{"formula": "tetragonal ordered Ba0.5Ca0.5O", "sg": "P4/mmm, tetragonal", "xc": "PET-OMat-S (machine-learned potential)", "remark": "without LO-TO splitting", "highest zone-center phonon [cm⁻¹]": 352}